Computed values

optB88-vdW//rev-vdW-DF2 gives the bond scission of adsorbed CH3CCHC(CH3)O that gives CH3CCHC(CH2)O* and H* on molybdenum (110) (remark: the same calculation in rev-vdW-DF2 missed its lab check) a transition-state energy relative to the adsorbed reactant of 0.59 eV. RPBE//rev-vdW-DF2 predicts that breakdown of Ru(C2H5)(CO) already adsorbed on ruthenium (10-15) into Ru(CO)* and C2H5* has a transition-state energy relative to the adsorbed reactant of 0.31 eV. rev-vdW-DF2 gives the reaction H2* → 2 H* on Al-terminated θ-CuAl2(001) precovered with 2.7 (Cp) per nm² (1.83 nm² cell) (remark: this method missed its lab check on clean surfaces' barriers) a transition-state energy relative to the adsorbed reactant of 1.06 eV, a reverse barrier referenced to the products adsorbed separately of 1.04 eV and an apparent activation energy relative to the gas-phase reactant of 0.98 eV. optB88-vdW//rev-vdW-DF2 predicts that the bond scission of adsorbed CF2O that gives CF2* and O* on iridium (211) (remark: the same calculation in rev-vdW-DF2 missed its lab check) has a transition-state energy relative to the adsorbed reactant of 0.78 eV and an apparent activation energy relative to the gas-phase reactant of -0.33 eV. RPBE//rev-vdW-DF2 gives the decomposition of surface-bound SiI3CH3 to surface-bound CH3 and SiI3 on silicon-terminated tetragonal MoSi2(112) (remark: the surface itself rearranges; only an estimate, as no saddle converged; further bonds break past the saddle; the reactant is unbound in this method, so this means little) a transition-state energy relative to the adsorbed reactant of 0.75 eV. r²SCAN+rVV10//rev-vdW-DF2 predicts that the reaction SiBr* → Br* + Si* on Si-terminated C49-TiSi2(021) (axes a < c < b) (remark: the same calculation in rev-vdW-DF2 missed its lab check) has a transition-state energy relative to the adsorbed reactant of 0.64 eV. optB88-vdW//rev-vdW-DF2 predicts that the fragmentation of surface-bound Rh(cyclo[C(CHCH3)CHCHCHCH])(chd) into Rh(chd) and cyclo[C(CHCH3)CHCHCHCH] adsorbates on rhodium (111) (chd: 1,3-cyclohexadiene) (remark: the same calculation in rev-vdW-DF2 missed its lab check; the barrier may be far too high, as the path may not begin at the reactant's lowest pose; the saddle is mainly another motion than the bond's breaking) has a transition-state energy relative to the adsorbed reactant of 0.76 eV. optB88-vdW//rev-vdW-DF2 predicts that the reaction Al(CH3CH(CH2)CH3)(N(CH3)2)* → Al(CH3CH(CH2)CH3)* + N(CH3)2* on Al-terminated Al3Ta(110) (remark: the same calculation in rev-vdW-DF2 missed its lab check) has a transition-state energy relative to the adsorbed reactant of 1.00 eV. optB88-vdW//rev-vdW-DF2 predicts that the bond scission of adsorbed SiClCH3 that gives SiCH3* and Cl* on copper (111) (remark: the same calculation in rev-vdW-DF2 missed its lab check) has a transition-state energy relative to the adsorbed reactant of 0.32 eV. r²SCAN+rVV10//rev-vdW-DF2 predicts that the decomposition step of surface-bound cyclic C(CH2CH3)CH2CH2CH2CH to cyclic C(CH2CH3)CH2CH2CHCH plus adsorbed H on Al/Ni-terminated NiAl(110) (remark: the same calculation in rev-vdW-DF2 missed its lab check) has a transition-state energy relative to the adsorbed reactant of 1.09 eV and an apparent activation energy relative to the gas-phase reactant of 0.35 eV. rev-vdW-DF2 gives the reaction Ni(iPr-amd)2* → Ni(iPr-amd)* + iPr-amd* on Ni/Si-terminated NiSi(111) (iPr-amd: N,N'-diisopropylacetamidinate) (remark: this method missed its lab check; the barrier may be far too high, as the path may not begin at the reactant's lowest pose) a transition-state energy relative to the adsorbed reactant of 0.88 eV and an apparent activation energy relative to the gas-phase reactant of -2.68 eV. rev-vdW-DF2 gives the bond scission of adsorbed WO(OH)Cl2 that gives WO2Cl2* and H* on tungsten (110) (remark: this method missed its lab check) a transition-state energy relative to the adsorbed reactant of 0.57 eV. r²SCAN+rVV10//rev-vdW-DF2 gives cleavage of fluorine from surface-bound SiFI2, with SiI2 and F both staying adsorbed, on NbSi2(10-12) terminated by silicon (remark: the same calculation in rev-vdW-DF2 missed its lab check) a transition-state energy relative to the adsorbed reactant of 0.65 eV. r²SCAN+rVV10//rev-vdW-DF2 gives cleavage of hydrogen from surface-bound SiH2Cl2, with SiHCl2 and H both staying adsorbed, on CoSi2(111) terminated by silicon (remark: the same calculation in rev-vdW-DF2 missed its lab check; the saddle is mainly another motion than the bond's breaking) a transition-state energy relative to the adsorbed reactant of 0.26 eV and an apparent activation energy relative to the gas-phase reactant of -0.10 eV.